{"formula": "single antimony atom on the ruthenium (0001) surface covered by a full monolayer of hydrogen at fcc hollow sites", "xc": "r²SCAN+rVV10", "shortest distance to an H atom at the transition state of the lowest-barrier hop [Å]": 2.41, "transition-state height above the clean surface's topmost atom, for the lowest-barrier hop [Å]": 1.16, "Bader charge at the transition state of the lowest-barrier hop [e]": 0.40, "magnitude of the adatom's Hirshfeld spin moment at the transition state of the lowest-barrier hop [μ_B]": 0.00}
{"formula": "a single Zn adatom on α-quartz SiO2(0001) with 9.7 geminal silanols per nm²", "xc": "r²SCAN+rVV10", "shortest distance to an H atom at the transition state of the lowest-barrier hop [Å]": 3.33, "transition-state height above the clean surface's topmost atom, for the lowest-barrier hop [Å]": 2.98, "Bader charge at the transition state of the lowest-barrier hop [e]": 0.02, "magnitude of the adatom's Hirshfeld spin moment at the transition state of the lowest-barrier hop [μ_B]": 0.00}